Calculated properties

Compound, Space group, Functional, Net moment [μB/atom]
K₂ZnO₂, #72, r2SCAN, 0.00
CuAl, P213, r2SCAN, 0.00